compound, space group, theory, result
In₂AlI₅, C2/m, DFT-r2SCAN, cell volume per atom 44.9 Å^3/atom
Sr6Ta5O18, R-3, DFT-r2SCAN, shear elastic modulus 73 GPa; modulus of elasticity in tension 187 GPa